Computed values

Task: estimate the rev-vdW-DF2 result for the (100) face of AuScBa in P4/nmm (d_slab = 9.6 Å) (remark: doubtful: it includes the strain energy of another functional's geometry).
Answer: surface formation energy 0.81 J m⁻²

Q: What does rVV10 give for a Gd substitutional on Y in SnYSe2O in Cmme (site fraction 1/6)?
A: The a is 5.535 Å, the unit cell dimension b is 5.575 Å, the cell length c is 15.15 Å, the average distance from the dopant site to its 4 nearest neighbors is 2.303 Å and the relative change in volume per atom is 0.201 %.

Task: estimate the hybrid DFT (HSE06) result for the (010) face of SnPb4S4Se in Imm2 (d_slab = 8.9 Å).
Answer: electron affinity χ 3.35 eV

Q: What does PBEsol+D3(BJ) give for a Pb substitutional on In in InCuLa in P31m (site fraction 1/9) (remark: doubtful: it includes the strain energy of another functional's geometry)?
A: The ΔE_sub is 0.11 eV.

Task: estimate the DFT (LDA) result for an Y substitutional on Sr in AuSrP in P213 (site fraction 1/8).
Answer: calculated largest spacing between adjacent energy levels near the Fermi level 0.460 eV and calculated highest occupied to lowest unoccupied eigenvalue gap 0.000 eV

Q: What does DFT (LDA) give for a Sn substitutional on Cu in infinite-layer CuSrO2 in P4/mmm (site fraction 1/8)?
A: The electronic density of states near the Fermi level (within about 0.4 eV) is 0.123 states/eV per atom.

Task: estimate the DFT-PBEsol result for the (100) surface of monoclinic Lu2O3 in C2/m (17.9 Å film).
Answer: ionization potential (IP) 5.31 eV

Task: estimate the PBEsol+DMFT result for a S substitutional on F in CrSrF4 in I4/mcm (site fraction 1/16).
Answer: maximum long-time d-shell magnetic moment in the paramagnetic phase 3.954 μ_B and largest instantaneous d-shell moment m_inst 4.002 μ_B

Q: What does DFT (r2SCAN) give for NbHfBa2O6 in Fm-3m?
A: The electronic density of states near the Fermi level (within about 0.4 eV) is 0.249 states/eV per atom, the Voigt–Reuss–Hill shear modulus is 99.04 GPa, the Hill-averaged Young's modulus is 251.2 GPa, the elastic tensor component C11 is 342.4 GPa, the elastic tensor component C12 is 99.37 GPa and the elastic tensor component C44 is 86.36 GPa.

Task: estimate the hybrid DFT (HSE06) result for In2Rh3Mg in P4/mmm (remark: doubtful: it includes the strain energy of another functional's geometry).
Answer: formation energy per atom -0.72 eV per atom

Q: What does hybrid DFT (HSE06) give for the (110) face of lanthanum pyrosilicate in C2/m (d_slab = 5.7 Å)?
A: The electron affinity χ is 1.28 eV.

Q: What does r²SCAN+rVV10 give for an atomically thin sheet of Sn2Te2Se in R-3m (1 ML) (remark: doubtful)?
A: The electron work function is 4.88 eV.

Task: estimate the DFT (r2SCAN) result for the (001) face of ScAsSe in Pnma (d_slab = 13.6 Å).
Answer: electron affinity χ 4.59 eV

Task: estimate the DFT-PBEsol result for Sb substituting for Sn (site 3 of 3) in ScMn6Sn6 in P6/mmm (1 in 18) (remark: doubtful: the average over energy may be far from the value at the Fermi level itself, and can even change the other way).
Answer: electronic density of states near the Fermi level (within about 0.4 eV) 0.550 states/eV per atom and spin polarization around the Fermi energy -8.53 %

Task: estimate the r²SCAN+D3(BJ) result for CuTaTi in P4/nmm.
Answer: formation energy per atom -0.07 eV per atom

Task: estimate the MGGAC result for the (100) surface of Ag4Al5 in I4/mmm (17.1 Å film) (remark: doubtful).
Answer: electronic density of states near the Fermi level (within about 0.2 eV) 0.347 states/eV per atom

Q: What does DFT (LDA) give for the (100) face of Al2ZnPtCa in I4mm (d_slab = 10.3 Å)?
A: The electronic density of states near the Fermi level (within about 0.2 eV) is 0.572 states/eV per atom.

Task: estimate the hybrid DFT (HSE06) result for the neutral Sc vacancy in HfScN2 in R-3m (28-atom supercell).
Answer: electronic density of states near the Fermi level (within about 0.4 eV) 0.170 states/eV per atom

Task: estimate the EAM (force field) result for the (001) surface of Ti3MoPt in Cmcm (4.4 Å film).
Answer: surface formation energy 1.65 J m⁻²

Q: What does DFT (r2SCAN) give for a Sn substitutional on Ge (next to 2 Ge, 2 Ni and 4 Pd) in NiPd3Ge4 in Pm (site fraction 1/16)?
A: The ΔE_sub is 0.11 eV.

Task: estimate the PBEsol+D3 result for zinc metasilicate in Amm2.
Answer: calculated energy band gap 3.35 eV

Q: What does DFT (r2SCAN) give for neutral antisite Ge on the Mg sublattice in Ag2MgGeTe4 in I-42m (32-atom supercell)?
A: The average outward movement of the atoms coordinating the defect site is -0.005 Å and the largest host-atom relaxation distance is 0.018 Å.

Task: estimate the hybrid DFT (HSE06) result for ordered Mg0.625Zn0.375O in P3m1.
Answer: calculated largest spacing between adjacent energy levels near the Fermi level 3.583 eV and calculated highest occupied to lowest unoccupied eigenvalue gap 3.583 eV

Q: What does hybrid DFT (HSE06) give for the (110) face of AlNi2Nb in P4/mmm (d_slab = 17.6 Å)?
A: The electronic density of states near the Fermi level (within about 0.2 eV) is 0.488 states/eV per atom.

Q: What does DFT-PBEsol give for the neutral Ir vacancy in IrTi3 in Fm-3m (32-atom supercell)?
A: The electronic density of states near the Fermi level (within about 0.4 eV) is 1.406 states/eV per atom.

Task: estimate the DFT (r2SCAN) result for neutral antisite Al on the Ru sublattice in AlZnPtRu in F-43m (32-atom supercell).
Answer: average outward movement of the atoms coordinating the defect site 0.083 Å and largest host-atom relaxation distance 0.115 Å

Task: estimate the DFT (r2SCAN) result for the (001) face of In2Sc4O in I4/mmm (d_slab = 22.6 Å).
Answer: electron work function 3.58 eV

Q: What does DFT-PBEsol give for the (101) face of InPd4Y5 in P4/mmm (d_slab = 6.9 Å)?
A: The surface formation energy is 1.47 J m⁻².

Q: What does DFT-PBEsol give for the (10-10) surface of MgScPt in P-62m (6.1 Å film)?
A: The electronic density of states near the Fermi level (within about 0.2 eV) is 0.804 states/eV per atom.

Q: What does DFT-PBEsol give for Al4Sc3Y in Im-3m?
A: The compression modulus is 76 GPa.

Task: estimate the MS-B86bl result for a Hg substitutional on In in InSc2Mg in P4/mmm (site fraction 1/8) (remark: doubtful: the average over energy may be far from the value at the Fermi level itself, and can even change the other way).
Answer: electronic density of states near the Fermi level (within about 0.4 eV) 0.817 states/eV per atom

Task: estimate the DFT (LDA) result for a Sn substitutional on Al in BiAlS2 in C2/m (site fraction 1/8).
Answer: electronic density of states near the Fermi level (within about 0.4 eV) 0.126 states/eV per atom